Calculated properties

KNaPdH4 (I-4m2)
functional: GGA-PBEsol
density: 2.615 g/cc
mean nearest-neighbour distance: 1.939 Å
a-axis length: 5.533 Å
cell parameter along the c axis: 7.159 Å
mean separation ⟨d⟩ between sodium and its 8 closest neighbors: 2.669 Å
mean separation ⟨d⟩ between potassium and its 8 closest neighbors: 2.669 Å

ScInN2 (P4/mmm)
functional: GGA-PBE
density: 6.317 g/cc
mean nearest-neighbour distance: 2.301 Å
mean separation ⟨d⟩ between scandium and its 6 closest neighbors: 2.311 Å
mean separation ⟨d⟩ between indium and its 6 closest neighbors: 2.311 Å

hexagonal ordered GaTe₀.₅S₀.₅ (P-6m2, no. 187)
functional: PBE+D3(BJ)
density: 4.858 g/cc
mean nearest-neighbour distance: 2.479 Å
a-axis length: 3.857 Å
cell parameter along the c axis: 15.87 Å
mean separation ⟨d⟩ between tellurium and its 3 closest neighbors: 2.623 Å

MgCdZn2Ge2O8 (Imm2)
functional: GGA-PBEsol
density: 5.775 g/cc
mean nearest-neighbour distance: 1.949 Å
a-axis length: 5.934 Å
lattice constant b: 5.997 Å
cell parameter along the c axis: 8.737 Å
mean separation ⟨d⟩ between cadmium and its 4 closest neighbors: 2.109 Å

trigonal NaCu₄SO₃ (P3m1, no. 156)
functional: GGA-PBE
density: 5.108 g/cc
mean nearest-neighbour distance: 2.032 Å
a-axis length: 3.472 Å
cell parameter along the c axis: 11.12 Å
mean separation ⟨d⟩ between sulfur and its 4 closest neighbors: 2.079 Å
mean separation ⟨d⟩ between oxygen and its 4 closest neighbors: 2.065 Å

tetragonal CsRb₂TaO₈ (I-42m, no. 121)
functional: LDA
density: 5.255 g/cc
mean nearest-neighbour distance: 1.845 Å
a-axis length: 7.017 Å
cell parameter along the c axis: 7.865 Å
mean separation ⟨d⟩ between rubidium and its 8 closest neighbors: 2.941 Å
mean separation ⟨d⟩ between cesium and its 8 closest neighbors: 2.885 Å

monoclinic ordered Ga₀.₅In₀.₅N (C2/m, no. 12)
functional: GGA-PBEsol
density: 8.036 g/cc
mean nearest-neighbour distance: 2.187 Å
mean separation ⟨d⟩ between gallium and its 6 closest neighbors: 2.154 Å

RhCu2Ag (P2/m)
functional: GGA-PBEsol
density: 10.50 g/cc
mean nearest-neighbour distance: 2.632 Å
a-axis length: 4.546 Å
lattice constant b: 2.654 Å
cell parameter along the c axis: 4.725 Å
conventional unit-cell parameter β: 110.4 °